Calculated properties

Calculations on sigma-5 (310)[001] symmetric tilt grain boundary in fcc Cu with Se impurity (one solute atom per 0.81 nm²) with PBEsol (remark: the same calculation in r2SCAN missed its lab check) yield a segregation energy at the most stable site, relative to a substitutional site in bulk Cu (negative = favorable segregation) of -0.81 eV.